DFT results

Within PBE+D3(BJ), W2Mo2S7Se in P3m1 (+2% biaxial strain in the (0001) plane) (remark: doubtful: the gap is so narrow that the bands may be inverted) is found to have an orientationally averaged effective hole mass (harmonic average) of 0.754 m_e.
ordered Zr0.25Ti0.75O2 in Cm was studied in GFN1-xTB (tight binding) (remark: doubtful), where its orientationally averaged effective hole mass (harmonic average) equals 3.983 m_e.
ordered Ga0.5Al0.5As in Cm was studied in DFT-PBEsol, where its orientationally averaged effective hole mass (harmonic average) equals 0.184 m_e.
Within DFT (LDA), SnGeSi2O8 in Pmmm (+0.8% uniaxial strain along [010]) is found to have an orientationally averaged effective hole mass (harmonic average) of 1.427 m_e.